intermetallic Ir7Al [Fm-3m] by vdW-DF3-opt2 → density of states N(E) averaged over approximately E_F ± 0.2 eV 0.759 states/eV per atom
FeSbP [Pmn21], on the lattice of RuSbP by PBEsol → density of states N(E) averaged over approximately E_F ± 0.2 eV 0.509 states/eV per atom, polycrystalline shear modulus in the Voigt-Reuss-Hill approximation 78.48 GPa, E_VRH 179.6 GPa, Poisson's ratio (Voigt–Reuss–Hill average) 0.144, isotropic aggregate V_P 5.353 km s⁻¹, speed of sound (shear waves, polycrystal) 3.452 km s⁻¹
intermetallic YCo2NiGa4 [R-3m], uniaxial [0001] strain of -1.5%, laterally clamped by HSE06 → density of states N(E) averaged over approximately E_F ± 0.2 eV 0.368 states/eV per atom, strain energy E_s 1.861 meV atom⁻¹, applied uniaxial stress (σ > 0 for tension) -2.643 GPa
intermetallic AgCo4Ni3 [P3m1] by PBEsol → density of states N(E) averaged over approximately E_F ± 0.2 eV 1.050 states/eV per atom, near-E_F spin polarization -67.24 %, largest on-site spin moment 1.723 μ_B
γ-zirconium monohydride [P42/mmc], under biaxial strain of -0.8% in the (001) plane by PBEsol → density of states N(E) averaged over approximately E_F ± 0.2 eV 0.557 states/eV per atom, strain energy E_s 0.921 meV atom⁻¹, mean in-plane stress σ_∥ (positive = tensile) -1.094 GPa
TiPtSe2Te2 [P3m1], +3% [1-100] uniaxial strain by optB88-vdW → density of states N(E) averaged over approximately E_F ± 0.2 eV 0.446 states/eV per atom
CoNi3Sn2 [P-3m1], -3.6% biaxial strain in the (0001) plane by PBEsol → density of states N(E) averaged over approximately E_F ± 0.2 eV 0.641 states/eV per atom, strain energy E_s 47.13 meV atom⁻¹, mean in-plane stress σ_∥ (positive = tensile) -15.84 GPa
intermetallic BaMg2La [Fm-3m], at the lattice parameters of CaMg2La by PBEsol → density of states N(E) averaged over approximately E_F ± 0.2 eV 1.053 states/eV per atom, mean magnitude of the group velocity on the Fermi surface 3.590 10⁵ m/s